| Compound | Space group | Case | Method | net magnetization [μ_B/atom] | lab value |
|---|---|---|---|---|---|
| CoAl2O4 | Fd-3m | - | LDA | 0.00 | - |
| CdCl2-type nickel(II) chloride | - | - | revPBE+U | 0.67 | - |
| Mn3Ge | P63/mmc | +1.2% biaxial strain in the (10-10) plane | PBE | 1.27 | unstrained Mn3Ge (D0_22, I4/mmm): saturation moment per atom 0.23 μB (298 K, composition Mn3.4Ge) |
| Co3Pd | P4/mmm | - | LDA | 1.34 | - |
| CrWCN | R3m | - | PBE | 0.25 | - |
| V2NbMoO8 | Cmmm | - | PBE | 0.31 | - |
| Mn6Ga2CN | P4/mmm | -0.75% uniaxial strain along [001] | rSCAN | 1.71 | - |
| beta-manganese dioxide | P4_2/mnm | external pressure of 5 GPa | optB86b-vdW | 1.00 | - |
| AuCrO2 | R-3m | same cell size and shape as AgCrO2 | PBEsol | 0.75 | - |
| Gd3MnAlS7 | P6_3 | - | PBE+U | 0.00 | - |
| AgCu2NiF7 | P-1 | - | r²SCAN | 0.09 | - |
| WReSSe3 | P3m1 | at 4 GPa | r2SCAN+rVV10 | 0.10 | - |